{"formula": "Zn8Cu(100) slab", "sg": "I4/mmm", "case": "slab thickness = 8.0 Å", "xc": "DFT (r2SCAN)", "mean distance to the nearest neighbour [Å]": 2.617, "distance between the film's outermost nuclei [Å]": 6.786, "shortest distance between two atoms [Å]": 2.572}
{"formula": "Co2CaSiP", "sg": "I4mm", "case": "Ru_Co, substituted fraction x = 1/10", "xc": "DFT (LDA)", "remark": "doubtful: it includes the strain energy of another functional's geometry", "substitution energy [eV]": 0.14}
{"formula": "Au9CuIn2", "sg": "P4/mmm", "xc": "DFT (r2SCAN)", "lattice constant a [Å]": 4.180, "lattice constant c [Å]": 12.12}
{"formula": "Ag9Mg2Sr", "sg": "C2/m", "case": "Zn_Ag (site 1 of 3), substituted fraction x = 1/27", "xc": "hybrid DFT (HSE06)", "remark": "doubtful: it includes the strain energy of another functional's geometry", "substitution energy [eV]": -0.29}
{"formula": "Ca2Pd3Ag", "sg": "R-3m", "case": "Y substituting for Ca, 25% Y", "xc": "optPBE-vdW", "density of states within about 0.4 eV of the Fermi level [states/eV per atom]": 0.430}
{"formula": "SnAuAg", "sg": "F-43m", "case": "neutral Sn_i, 24-atom simulation cell, with respect to the elemental phases", "xc": "hybrid DFT (HSE06)", "remark": "doubtful: it includes the strain energy of another functional's geometry", "formation energy [eV]": 1.07}
{"formula": "Ga3InP2As2", "sg": "P3m1", "case": "neutral P_As (next to 4 Ga), 32-site supercell", "xc": "hybrid DFT (HSE06)", "computed widest gap near the Fermi level [eV]": 1.440, "computed gap between filled and empty levels [eV]": 1.440}
{"formula": "Cd3HgS3Se", "sg": "Cm", "case": "Ga substituting for Hg, 1 in 4", "xc": "DFT (r2SCAN)", "computed widest gap near the Fermi level [eV]": 0.729, "computed gap between filled and empty levels [eV]": 0.000}
{"formula": "Al4MgCa", "sg": "F-43m", "case": "neutral Mg_Al, 48-atom simulation cell, with respect to the elemental phases", "xc": "DFT (LDA)", "remark": "doubtful: it includes the strain energy of another functional's geometry", "formation energy [eV]": 0.15}
{"formula": "AuSb2S2", "sg": "P-1", "case": "Ni_Au, substituted fraction x = 1/6", "xc": "DFT (LDA)", "density of states within about 0.4 eV of the Fermi level [states/eV per atom]": 0.256}
{"formula": "Ir3Fe", "sg": "Pm-3m", "case": "Rh_Ir, substituted fraction x = 1/24", "xc": "r2SCAN+rVV10", "density of states within about 0.4 eV of the Fermi level [states/eV per atom]": 0.861, "spin polarisation near the Fermi level [%]": 23.20, "net spin moment of the cell [μB]": 29.72, "largest spin moment on one atom [μB]": 3.284}
{"formula": "Pt2Ta(110) slab", "sg": "I4/mmm", "case": "slab thickness = 9.5 Å", "xc": "hybrid DFT (HSE06)", "computed band gap [eV]": 0.00}